Calculated properties

We ran r2SCAN+rVV10 on C20H14N2 (space group P-1) and found that its electron density-of-states effective mass is 10 m_0, its 300 K effective density of conduction-band states N_C is 8.2e+20 cm^-3, its CB1–CB2 separation is 0.30 eV, its effective mass (holes) is 10 m_0, its DOS effective mass m*_DOS (holes) is 12 m_0 and its VB effective density of states at 300 K is 1e+21 cm^-3.

We ran r2SCAN meta-GGA on BaPd2In5 (space group Immm) and found that its nearest-neighbour Pd–In distance is 2.61 Å and its nearest-neighbour Ba–Pd distance is 3.65 Å.

We ran r2SCAN meta-GGA on monoclinic Ag2Pd3Y2 (space group No. 12) and found that its EFG V_zz (Y) is 2.78 ×10²¹ V/m², its η of the EFG at Y is 0.09, its EFG V_zz (Ag) is -3.34 ×10²¹ V/m² and its η of the EFG at Ag is 0.01.

When monoclinic YLaBr6 (space group No. 12) is calculated with r2SCAN+rVV10, the V/N is 35 A^3/atom.